First-principles data

gaseous SeCl(OiPr), name: chloro(isopropoxo)selenium | CCSD(T)//ωB97X-D3(BJ) (remark: not checked against measurements; the ion is at best metastable) | IP_ad: 8.49 eV
gaseous CH3CH2CH | ωB97M-V//ωB97X-D3(BJ) (remark: not checked against measurements; a ground state's spin is unsure) | adiabatic ionization potential with rearrangement of the cation: 6.22 eV
gaseous (CH3)2NCH2CHO | ωB97M-V//ωB97X-D3(BJ) (remark: not checked against measurements) | IP_ad: 7.86 eV
gaseous Cr(CO)2, name: dicarbonylchromium | B2GP-PLYP-D3(BJ)//ωB97X-D3(BJ) (remark: this method's mean absolute error is over its lab check's limit) | IP_ad: 5.18 eV
gaseous IrO4, name: iridium tetroxide | ωB97M-V//ωB97X-D3(BJ) (remark: not checked against measurements; unsure, as CCSD(T) disagrees) | IP_ad: 10.36 eV | vertical EA: 3.41 eV | AEA: 3.67 eV | anion vertical electron detachment energy (VEDE): 3.96 eV
gaseous GaMe2(tBu), name: (tert-butyl)dimethylgallium | B2GP-PLYP-D3(BJ)//ωB97X-D3(BJ) (remark: not checked against measurements) | IP_ad: 7.49 eV
gaseous TiF3(AsH3), name: (arsine)trifluorotitanium | ωB97M-V//ωB97X-D3(BJ) (remark: not checked against measurements) | IP_ad: 7.48 eV
gaseous GeF4, name: germanium tetrafluoride | CCSD(T)//ωB97X-D3(BJ) (remark: not checked against measurements) | IP_ad: 15.08 eV | vertical EA: 0.15 eV | AEA: 1.23 eV | anion vertical electron detachment energy (VEDE): 3.61 eV
gaseous Zn(CF3)2, name: bis(trifluoromethyl)zinc | B2GP-PLYP-D3(BJ)//ωB97X-D3(BJ) (remark: not checked against measurements) | IP_ad: 10.36 eV | AEA: 1.00 eV | anion vertical electron detachment energy (VEDE): 2.20 eV
gaseous FeH2(CO)4, name: tetracarbonyldihydridoiron | ωB97M-V//ωB97X-D3(BJ) (remark: not checked against measurements; a ground state's spin is unsure) | adiabatic ionization potential with rearrangement of the cation: 7.53 eV
gaseous B(NHMe)3, name: tris(methylamino)borane | B2GP-PLYP-D3(BJ)//ωB97X-D3(BJ) (remark: not checked against measurements) | IP_ad: 8.01 eV
gaseous Ga(NEt2)3, name: tris(diethylamido)gallium | PBE0-D3(BJ)//ωB97X-D3(BJ) (remark: not checked against measurements) | IP_ad: 6.75 eV | AEA: 0.07 eV | anion vertical electron detachment energy (VEDE): 1.11 eV
gaseous IrMeCl2, name: dichloro(methyl)iridium | PBE0-D3(BJ)//ωB97X-D3(BJ) (remark: not checked against measurements; a ground state's spin is unsure) | IP_ad: 9.18 eV
gaseous Se(CF3)2, name: bis(trifluoromethyl)selenium | r2SCAN-D4//ωB97X-D3(BJ) (remark: not checked against measurements) | IP_ad: 9.90 eV | AEA: 0.94 eV | anion vertical electron detachment energy (VEDE): 2.65 eV
gaseous MoF5(NHtBu), name: (tert-butylamido)pentafluoromolybdenum | r2SCAN-D4//ωB97X-D3(BJ) (remark: not checked against measurements; the ion is at best metastable) | IP_ad: 9.22 eV
gaseous SiH2Br2, name: dibromosilane | PBE0-D3(BJ)//ωB97X-D3(BJ) | IP_ad: 10.16 eV
gaseous VS2, name: vanadium disulfide | r2SCAN-D4//ωB97X-D3(BJ) (remark: not checked against measurements) | adiabatic ionization potential with rearrangement of the cation: 7.91 eV | vertical EA: 2.30 eV | AEA: 2.56 eV
gaseous TaCl4(NEt2), name: tetrachloro(diethylamido)tantalum | B2GP-PLYP-D3(BJ)//ωB97X-D3(BJ) (remark: not checked against measurements; the ion is at best metastable) | IP_ad: 8.41 eV
gaseous Hdmae, name: 2-dimethylaminoethanol | r2SCAN-D4//ωB97X-D3(BJ) | IP_ad: 7.34 eV
gaseous CCl2Br2, name: dibromodichloromethane | CCSD(T)//ωB97X-D3(BJ) (remark: not checked against measurements; the ion is at best metastable) | adiabatic ionization potential with rearrangement of the cation: 10.27 eV
gaseous HCS, name: thioformyl radical | ωB97M-V//ωB97X-D3(BJ) | IP_ad: 7.58 eV
gaseous InCl2(NHMe2), name: dichloro(dimethylamine)indium | ωB97M-V//ωB97X-D3(BJ) (remark: not checked against measurements) | IP_ad: 6.75 eV
gaseous Cr(CO)5, name: pentacarbonylchromium | PBE0-D3(BJ)//ωB97X-D3(BJ) (remark: a ground state's spin is unsure) | IP_ad: 7.98 eV
gaseous Ni(CO)2, name: dicarbonylnickel | r2SCAN-D4//ωB97X-D3(BJ) (remark: the double hybrid and the other functionals disagree) | IP_ad: 8.31 eV
gaseous Se(NH2)(OiPr), name: amido(isopropoxo)selenium | ωB97M-V//ωB97X-D3(BJ) (remark: not checked against measurements; the ion is at best metastable) | IP_ad: 7.94 eV
gaseous HfCl2(OCH2CF3), name: dichloro(2,2,2-trifluoroethoxo)hafnium | ωB97M-V//ωB97X-D3(BJ) (remark: not checked against measurements) | adiabatic ionization potential with rearrangement of the cation: 6.64 eV
gaseous CuBr2, name: copper dibromide | ωB97M-V//ωB97X-D3(BJ) (remark: not checked against measurements; the double hybrid and the other functionals disagree; a ground state's spin is unsure) | IP_ad: 9.99 eV
gaseous RhOF2, name: difluorooxorhodium | r2SCAN-D4//ωB97X-D3(BJ) (remark: not checked against measurements; a ground state's spin is unsure) | IP_ad: 11.06 eV
gaseous SF2, name: sulfur difluoride | B2GP-PLYP-D3(BJ)//ωB97X-D3(BJ) | IP_ad: 9.94 eV | AEA: 1.59 eV
gaseous AuBr2, name: gold dibromide | PBE0-D3(BJ)//ωB97X-D3(BJ) (remark: not checked against measurements; includes a large, rough spin-orbit shift; a ground state's spin is unsure; the ion may have a lower form) | adiabatic ionization potential with rearrangement of the cation: 10.28 eV
gaseous ReO2Cl2, name: dichlorodioxorhenium | ωB97M-V//ωB97X-D3(BJ) (remark: not checked against measurements) | IP_ad: 9.03 eV | vertical EA: 2.65 eV | AEA: 3.03 eV | anion vertical electron detachment energy (VEDE): 3.39 eV
gaseous SiBr2I, name: dibromoiodosilyl radical | PBE0-D3(BJ)//ωB97X-D3(BJ) | IP_ad: 7.54 eV